Calculations on SnAuSc [P-62m] with optB88-vdW (remark: doubtful: it includes the strain energy of another functional's geometry) yield a formation enthalpy of -0.53 eV atom⁻¹.
With r²SCAN, we obtain for the (100) surface of SrPdSb [I41md] (9.0 Å film) a ⟨dNN⟩ of 2.806 Å, a z_max − z_min of the slab's atomic positions of 7.077 Å and a shortest interatomic contact of 2.560 Å.
With PBEsol, we obtain for the (11-20) surface of RuCo2Ni [P-6m2] (3.8 Å film) a net magnetization of 1.07 Bohr magnetons per atom.
Calculations on the (100) surface of InAlAsSb [Pmn21] (10.8 Å film) with r²SCAN yield a γ_surf of 0.54 J/m².
Calculations on Tl₅F₃Br₂ [C2/m] with PBEsol yield a formation enthalpy of -1.32 eV atom⁻¹.
Calculations on ordered Hg₀.₅Zn₀.₅S [Pmc2₁] with r2SCAN+D3(BJ)-ATM yield a mh* (harmonic average over directions) of 0.314 mₑ.
Calculations on the (110) surface of AuSnInSe3 [Cmcm] (11.5 Å film) with PET-OMat-S (machine-learned potential) yield a γ_surf of 0.22 J/m².
With r²SCAN, we obtain for the (001) surface of NiCu [I41/amd] (15.7 Å film) (remark: doubtful) a work function Φ of 4.81 eV.
Calculations on InCu₈ [I4/mmm] with r²SCAN yield a mean atomic volume of 12.5 A^3/atom.
Calculations on an AgBa₅(1 1 0) slab [P4/mmm] (film 11.7 angstroms in thickness) with r²SCAN yield a work function Φ of 2.26 eV.
With LDA, we obtain for the (0001) surface of Pd3Ni [P63/mmc] (8.8 Å film) a net magnetization of 0.45 Bohr magnetons per atom.
Calculations on Hf₂TiCr₂N₅ [Imm2] with SevenNet-0 (machine-learned potential) yield an incompressibility of 243 GPa.
With HSE06, we obtain for Al_Zr⁰ (14-fold site) in AlZr₃C [Cmcm] (calculated in a cell of 30 atoms) a DOS within ~0.4 eV of EF of 0.490 states/eV per atom.
Calculations on V_Ge⁰ (site 3 of 6) in Ge₁₁C [C2] (calculated in a cell of 24 atoms) with r²SCAN yield a calculated HOMO-LUMO energy gap ΔEHL of 0.000 eV.
Calculations on the (110) surface of NiSbAs [Pmn21] (8.9 Å film) with r²SCAN yield a ⟨dNN⟩ of 2.360 Å, a z_max − z_min of the slab's atomic positions of 6.931 Å and a shortest interatomic contact of 2.265 Å.
Calculations on a RhZr₄Ge(1 0 0) slab [I422] (film 13.1 angstroms in thickness) with r²SCAN yield a γ_surf of 2.06 J/m².
With PBEsol, we obtain for V_Ti⁰ in Ga₄Nb₂Ti [I4/mmm] (28-atom supercell, elemental reference states) an E_form of 2.41 eV.
With r²SCAN, we obtain for a Co₆Nb₂Ta₅(10-11) slab [R-3m] (film 8.4 angstroms in thickness) a γ_surf of 3.15 J/m².
Calculations on F substituting for O in TbOCl [P4/nmm] (1 in 8) with PBEsol yield a cell parameter a of 3.885 Å, a cell parameter along the c axis of 6.651 Å, a mean distance between the dopant and its 4 nearest neighbours of 2.354 Å and a relative variation of the volume per atom of 1.106 %.
Calculations on an ordered YPt₂In₀.₅Al₀.₅(10-10) slab [P-3m1] (film 7.7 angstroms in thickness) with r2SCAN+SOC (remark: doubtful: it includes the strain energy of another functional's geometry) yield a γ_surf of 1.77 J/m².
Calculations on Zn substituting for Mg in Mg2Sc6CO [Fm-3m] (1 in 6) with vdW-DF2 yield a DOS within ~0.4 eV of EF of 0.928 states/eV per atom.
With PBEsol, we obtain for a HgGeSe(0 1 0) slab [P2₁/m] (film 7.9 angstroms in thickness) a γ_surf of 0.28 J/m².
With r²SCAN, we obtain for Pd substituting for Ni in L10 NiPt [P4/mmm] (1 in 16) a DOS within ~0.4 eV of EF of 1.040 states/eV per atom, a near-EF spin polarization of -56.98 %, a total spin moment per cell of 20.19 Bohr magnetons and a largest local magnetic moment (spin contribution) of 0.992 Bohr magnetons.
With r²SCAN, we obtain for a neutral As vacancy (next to 1 B) in Al2BAs3 [Imm2] (30-atom cell, from the pure elements) an E_form of 3.69 eV.
Calculations on AgIn2Te3I [Cm] with AM05 (remark: doubtful: it includes the strain energy of another functional's geometry) yield a formation enthalpy of -0.32 eV atom⁻¹.
With vdW-DF2, we obtain for Mg4Zn2S4TeSe [Cm] an electron band mass of 0.20 mₑ.
Calculations on Sr substituting for Ba in Ba2Pd3Ga4Sn [C222] (1 in 6) with PBEsol yield a cell parameter a of 6.214 Å, a b-axis length of 6.338 Å, a cell parameter along the c axis of 10.83 Å, a mean distance between the dopant and its 17 nearest neighbours of 3.471 Å and a relative variation of the volume per atom of -1.042 %.
With PBEsol, we obtain for Ag substituting for Cu in Co5Cu2 [R-3m] (12.5% Ag) a cell parameter a of 2.477 Å, a cell parameter along the c axis of 42.98 Å, a mean distance between the dopant and its 12 nearest neighbours of 2.545 Å and a relative variation of the volume per atom of 1.958 %.
Calculations on a Ni₄CoFe(1 1 0) slab [Pmm2] (film 4.0 angstroms in thickness) with r²SCAN yield a γ_surf of 2.18 J/m².
Calculations on In_Zn in ZnMoTa₂ [P4/mmm] (1 out of 8) with r²SCAN yield a DOS within ~0.4 eV of EF of 0.434 states/eV per atom.
Calculations on NbTiCN [P-6m2] with HSE06 yield a DOS within ~0.4 eV of EF of 0.394 states/eV per atom.
With r²SCAN, we obtain for a Mg₂Ca₆N(1 1 1) slab [Fm-3m] (film 5.9 angstroms in thickness) a calculated energy gap of 0.00 eV.